DFT results

ωB97X-D3(BJ) gives the initial complex of ScHCl2 with SiH4 on the gas-phase ligand-exchange pathway to ScH2Cl + SiH3Cl (singlet) a Sc–Cl distance (bond broken in the reaction) of 2.29 Å, a bond order (Mayer) of the Sc–Cl bond broken on going from reactants to products of 1.03, a Si–H distance (bond broken in the reaction) of 1.52 Å, a bond order (Mayer) of the Si–H bond broken on going from reactants to products of 0.72, a Sc–H distance (bond formed in the reaction) of 2.09 Å and a MBO of the Sc–H bond that forms in the reaction of 0.23.

ωB97X-D3(BJ) gives the gas-phase ligand-exchange reaction ScH2Cl + SiH4 → ScH3 + SiH3Cl a bond length r(Sc–Cl) (reactant 1, reacting bond) of 2.29 Å, a MBO of the reacting Sc–Cl bond in reactant 1 of 1.01, a Hirshfeld stockholder charge of the first reactant's scandium atom of 0.72 e, a r(Si-H) for the reacting bond of reactant 2 of 1.48 Å, a MBO of the reacting Si–H bond in reactant 2 of 0.96 and a Hirshfeld charge at the Si center of the second reactant of 0.29 e.